Simulation summary

HgCd4S2Se3 (No. 160); GGA-PBEsol; mean atomic volume: 26.9 Å³/atom
CdZnS2 (No. 8); GGA-PBEsol; mean atomic volume: 21.8 Å³/atom